DFT results

1. one Cs atom on a free-standing trigonal-prismatic (1H) MoTe2 monolayer lacking one Te atom in the upper face and the Te atom directly beneath it, transition-state structure for through-plane migration across the sheet: r2SCAN+rVV10 vertical distance from the sheet midplane 3.08 Å, Cs Bader charge 0.81 e, site-projected moment of Cs (Hirshfeld scheme) 0.01 μ_B, net spin moment 1 μ_B, nearest-neighbor Cs–Te distance 3.77 Å, nearest-neighbor Cs–Mo distance 4.11 Å
2. one Cr adatom on 6% biaxially tensile-strained free-standing monolayer 1H-MoS2 with two S vacancies, one on each face, as near as they can be, transition-state structure for through-plane migration across the sheet: r2SCAN+rVV10 vertical distance from the sheet midplane 0.00 Å, Cr Bader charge 0.32 e, site-projected moment of Cr (Hirshfeld scheme) 3.45 μ_B, net spin moment 0.0 μ_B, nearest-neighbor Cr–Mo distance 2.47 Å, energy required to deform the sheet 0.68 eV
3. one Si atom on free-standing graphene with a six-atom hole (one ring) whose 6 rim atoms each carry one F, at a site where it displaces an atom of the sheet: r2SCAN+rVV10 (remark: bonds of the sheet break open) distance d from the membrane midplane 0.01 Å, lateral distance from the defect center 1.35 Å, shortest guest–sheet Si–F distance 1.60 Å, shortest guest–sheet Si–C distance 1.84 Å
4. one B atom on free-standing h-BN monolayer with a V_4 pore (one N plus three neighbours removed) whose 6 rim atoms each bond one H, at the landing position: r2SCAN+rVV10 (remark: bonds of the sheet break open) distance d from the membrane midplane 1.22 Å, Bader charge q on the B atom 0.67 e, site-projected magnetic moment of B inside its PAW sphere 0.34 μ_B, shortest guest–sheet B–N distance 1.37 Å, shortest distance from the guest B to the sheet's B 1.66 Å, maximum displacement d_max of any atom in the sheet 2.60 Å
5. single Pt atom on freestanding pristine monolayer 1T-HfSe2, at its most stable site: r2SCAN+rVV10 vertical distance from the sheet midplane 1.85 Å, Pt Bader charge -0.47 e, site-projected moment of Pt (Hirshfeld scheme) 0.00 μ_B, net spin moment 0.0 μ_B, nearest-neighbor Pt–Se distance 2.44 Å, nearest-neighbor Pt–Hf distance 2.81 Å
6. one zirconium atom on an unsupported 1H-WS2 monolayer with two neighbouring columns of sulfur removed, relaxed adsorption geometry: r2SCAN+rVV10 (remark: this method missed its lab check) vertical distance from the sheet midplane 1.98 Å
7. single Cs atom on free-standing graphene with a divacancy co-doped by N and O alternating over its 4 rim sites, relaxed adsorption geometry: r2SCAN+rVV10 (remark: this method missed its lab check) vertical distance from the sheet midplane 2.29 Å
8. lone Br atom on free-standing monolayer h-BN with a four-atom defect hole consisting of one N site and its three neighbouring sites, at its deepest site: r2SCAN+rVV10 (remark: bonds of the sheet break open) distance d from the membrane midplane 0.01 Å, Bader charge q on the Br atom 0.84 e, site-projected magnetic moment of Br inside its PAW sphere 0.01 μ_B, shortest guest–sheet Br–N distance 1.85 Å, maximum displacement d_max of any atom in the sheet 0.60 Å, total magnetic moment 1 μ_B